AsSe2 (P21)
functional: a fit to the RPA's screening (on r²SCAN's bands)
screening wave vector: 1.20 Å⁻¹

NaSbO3 (Ima2)
functional: a fit to the RPA's screening (on r²SCAN's bands)
screening wave vector: 1.22 Å⁻¹